Simulation summary

Task: estimate the DFT-r2SCAN result for AgCdInS3 in Cm.
Answer: ΔE$_{f}$ -0.6 eV atom⁻¹